Pb grown pseudomorphically on Mo(100); RPBE (remark: the same calculation in r2SCAN+rVV10 missed its lab check on wetting); film growth energy per atom for ML 1 with unstrained bulk metal as the reference (negative sign = wetting): -0.98 eV; differential formation energy per atom of monolayer 2 (reference: unstrained bulk metal): 0.12 eV; surface energy change Δγ at 1 ML, with the film metal referenced to its bulk: -1.55 J/m2; per-atom atomization energy of the first adsorbed monolayer, to free atoms and the bare substrate: 3.48 eV; burial energy per atom of the first monolayer, below the substrate's top layer: 3.41 eV
Al3Sc [Pm-3m], freestanding 1.42 nm (111) film, 6-atomic-layer film with current flowing along [1-21] at 300 K; r²SCAN (remark: not checked against measurements); ballistic Landauer conductance per unit width at μ − EF = -0.2 eV: 8.65 G₀/nm; ballistic Landauer conductance per unit width at μ − EF = -0.1 eV: 6.95 G₀/nm; ballistic Landauer conductance per unit width at μ − EF = +0.1 eV: 7.05 G₀/nm; ballistic Landauer conductance per unit width at μ − EF = +0.2 eV: 6.61 G₀/nm
two-atom system of uncharged Cs and Hf in free space, lowest state identified, spin-unrestricted SCF; scalar-relativistic LDA (remark: unlike r2SCAN's); net unpaired electron count at an internuclear distance of 0.5 Å: 3; net unpaired electron count at an internuclear distance of 1.3 Å: 1; net unpaired electron count at an internuclear distance of 1.4 Å: 3
gas-phase ion-pair formation e⁻ + GeF4(thf) → GeF3(thf)⁺ + F⁻ + e⁻, thf: tetrahydrofuran; PBE0-D3(BJ)//ωB97X-D3(BJ) (remark: not checked against measurements); thermochemical reaction threshold ΔE(0 K): 8.54 eV
the gas-phase ion-pair formation e⁻ + Ir(MeCp)(C2H4) → Ir(MeCp)⁻ + C2H4⁺ + e⁻; PBE0-D3(BJ)//ωB97X-D3(BJ) (remark: not checked against measurements); thermochemical reaction threshold ΔE(0 K): 12.25 eV
ZnInGaO4 [R3m], vacancy on In's site, ordered model, charge -3, no free-carrier scattering, averaged over directions; r2SCAN + T-matrix and Boltzmann transport (remark: this method missed its lab check on dopants that give free carriers; the defect's scattering is probably a little low; the real, disordered material conducts heat much less well; a lower structure may have been missed; this charge state may not be the stable one); defect concentration for a 10% reduction in lattice thermal conductivity at 300 K: 1.8e+19 per cm³; defect concentration for a 50% reduction in lattice thermal conductivity at 300 K: 2.6e+20 per cm³
Ru substituted at the Ti position in non-crystalline Ti38B25N37, arithmetic mean over sites; PBEsol on r2SCAN geometries (remark: not checked against measurements; a learned potential made the glass; the electronic state varies in some hops; some hops differ from the host atom's; sites were chosen for an easy hop of the host's atom); relative activation energy for vacancy hopping vs Ti (barrier difference less binding): 0.76 eV
alpha-Al2O3 [R-3c], Ru on Al's site, net spin 2 μB at charge -3 and 1 μB at charge -4, in a metastable form at charge -3; r²SCAN (remark: one charge is never the lowest (negative U); an unsure charge correction; one vibration describes it poorly; such barriers missed their lab check, and real ones can be far lower); classical barrier for electron capture at charge state -3 (configuration-coordinate diagram): 1.66 eV